At the r2SCAN+rVV10 level, TlLaGa4I8 in I-4 shows a formation energy per atom of -0.74 eV atom⁻¹.